## OH⁻-induced In–O cleavage of the anionic indium silicate cluster model [In(OH)3-OSi(OH)3]⁻ in water, 3 more waters included explicitly, 1 mol dm⁻³ etchant, proceeds by hydrolysis
ωB97M-V/C-PCM//B3LYP-D4 results
remark: this method missed its lab check; continuum solvation is poor at so high a charge; includes the metal's uptake of water; the metal may hold too few waters; forms with a further bridge, which can be much lower, were left out
Gibbs energy of the reactant complex relative to the separated reactants (25 °C): -21.8 kJ/mol
Gibbs energy of the transition state relative to the separated reactants (In-O breaks, 25 °C): 13.8 kJ/mol
Gibbs energy of the product complex relative to the separated reactants (25 °C): 8.4 kJ/mol

## gaseous Hf(NMe2)2(OEt), name: bis(dimethylamido)(ethoxo)hafnium
PBE0-D3(BJ)//ωB97X-D3(BJ) results
remark: not checked against measurements
vertical ionization energy: 5.68 eV
adiabatic ionization energy: 5.42 eV
vertical electron affinity: 0.07 eV
adiabatic electron affinity: 0.12 eV
anion vertical detachment energy: 0.29 eV

## free pair of neutral sulfur and yttrium atoms, lowest state found, E(AB) − E(A) − E(B)
scalar-relativistic PBE0 results
remark: not checked against measurements
interaction energy (0.5 Å apart): 1201.9 eV
interaction energy (0.6 Å apart): 683.1 eV
interaction energy (0.7 Å apart): 424.8 eV
interaction energy (0.8 Å apart): 277.7 eV
interaction energy (0.9 Å apart): 183.3 eV
interaction energy (1 Å apart): 119.6 eV

## amorphous In-Ga-O with In:Ga = 1:2, Ga atom (bonded to 5 O; 3.62 Å from the defect) at interstitial H (charge -1; as a hydroxyl; nearest metals In at 2.6 Å, In at 2.7 Å, Ga at 2.9 Å, Ga at 3.0 Å and Ga at 3.2 Å)
LAK on r2SCAN geometries results
remark: such values missed their lab check; a learned potential made the glass; metals trap two of the electrons, and in HSE06 such forms are almost never as stable as charge +1; includes a lasting rearrangement of the glass
quadrupole coupling C_Q of ⁷¹Ga: 18.0 MHz

## initially bare Ir(111), after adsorbing 5.2 Br per nm², reaction 1/2 Br2(g) → Br(surface), 0.76 nm² cell
RPBE//r2SCAN+rVV10 results
remark: r2SCAN+rVV10 missed its lab check
mean reaction energy (from zero up to this coverage): -1.12 eV
mean reaction energy (from 3.9 per nm² up to this coverage): -1.03 eV

## TiN (Fm-3m), N-ended (111) surface, unreconstructed
LDA on rescaled PBEsol geometries results
remark: not checked against measurements
work function: 7.31 eV

## wz-ZnO with a cation-site Ca concentration of 25%, (0001) film, biaxial strain ε = -1%, one Zn36Ca12O48 quasirandom cell, no domain walls
LDA results
remark: not checked against measurements
piezoelectric constant e33: 1.61 C/m²
piezoelectric constant e31: -0.67 C/m²
piezoelectric constant e15: -0.51 C/m²
piezoelectric constant e31,f of a clamped film: -1.80 C/m²

## hydroxylated (-111) surface of monoclinic HfO2 with 2.3 terminal and 2.3 bridging OH groups per nm², Hf atom (in C8H20HfN2; bonded to 2 N, and to 4 O of the surface) of the adsorbed product of the step O-H* + O-Hf(NEt2)3* → (O)2Hf(NEt2)2* + HNEt2 (earlier: Hf(NEt2)4 binds at O-H and loses NEt2 as HNEt2), at a coverage of 0.76/nm²
HSE06 ΔSCF on r2SCAN+rVV10 geometries results
remark: its lab check passed, but had no case like this; its calibration, in a metal, may not carry over; the product may have lower forms; less sure for a transition metal in a compound
core-level Hf 4f7/2 binding energy (from the vacuum level of the adsorbate-free surface, calibrated to one measured line): 20.31 eV

## Al (Fm-3m), jump of one solute Ge atom into a neighboring Al vacancy, 2.83 Å jump with fractional vector 0, 0.5, 0.5
r2SCAN results
remark: not checked against measurements
energy barrier: 0.45 eV

## the gas-phase reaction Al(iPr-amd)(CH3)2 → Al(CH3CH(CH2)NC(CH3)NCH(CH3)CH3)(CH3) + CH4, iPr-amd: N,N'-diisopropylacetamidinate
r2SCAN+rVV10//PBE0-D3(BJ) results
remark: the same calculation in ωB97M-V missed its lab check on main-group barriers
activation enthalpy at 298 K (one step): 261.7 kJ/mol

## gas-phase dissociative electron attachment e⁻ + Ta(allyl)Cl4 → TaCl4⁻ + allyl
PBE0-D3(BJ)//ωB97X-D3(BJ) results
remark: not checked against measurements; a ground state's spin is unsure
thermochemical threshold energy at 0 K: 0.05 eV

## (O2)_i in amorphous In–Ga–Zn–O (In:Ga:Zn = 1:3:6)
r2SCAN results
remark: a learned potential made the glass; not checked against measurements, and a related check on crystals missed
standard deviation over sites beside voids of the effective correlation energy U: 0.37 eV